First-principles data

At the harmonic transition-state theory on RPBE//rev-vdW-DF2 level, cyclo[C(C(C)(CH3))CCC(CH2)CHCH]* → cyclo[C(C(C)(CH3))CCC(CH)CHCH]* + H* on Ru(0001) shows a log10 of the forward rate constant in s⁻¹ at 200 °C of 5.0, a log10 of the forward rate constant in s⁻¹ at 300 °C of 6.5, a log10 of the forward rate constant in s⁻¹ at 400 °C of 7.5 and a log10 of the backward rate constant in site⁻¹ s⁻¹ at 300 °C and unit coverages of 9.2.